Q: What does r²SCAN give for InGa3N2As2 [R3m]?
A: The E_form is -0.1 eV per atom.

Task: estimate the PET-OMat-S (machine-learned potential) result for Co6PdSn4 [#156].
Answer: E_form 0.0 eV per atom

Q: What does r2SCAN-L give for Cd2MnReO6 [Fm-3m] (remark: doubtful)?
A: The magnetic moment is 0.2 μB/atom.

Task: estimate the r²SCAN result for B2Fe5 [#65].
Answer: average volume per atom 10 Å³/atom